First-principles data

With ωB97X-D3(BJ), we obtain for the gas-phase RuCl4 + SiH3 abstraction product complex before separation into RuCl3 and SiH3Cl (2S+1 = 2) a r(Ru–Si) for the extra bond linking the two reactants of 2.21 Å, a bond order (Mayer) of the additional Ru···Si bonding interaction between the reactants of 0.90, a r(Ru-H) for the shorter additional inter-reactant bond of 1.59 Å, a Ru-H Mayer bond index for the shorter of the additional bonds between the reactant fragments of 0.61, a Ru–H bond length for the longer additional bond between the two reactants of 1.82 Å and a Mayer bond order of the longer additional Ru-H bond between the two reactants of 0.35.

With ωB97X-D3(BJ), we obtain for the gas-phase silylation Ru(C2H5)Cp(CO)2 + SiH4 → Ru(SiH3)Cp(CO)2 + C2H6 a newly formed Ru–Si bond distance in product 1 of 2.36 Å, a Mayer bond order of the first product's new ruthenium–silicon bond of 0.90, a partial atomic charge (Hirshfeld) on Ru in product 1 of 0.25 e, an interatomic distance R(H-C) of the newly created bond in the second product of 1.10 Å and a Mayer bond order of the new H-C bond in the second product of 0.98.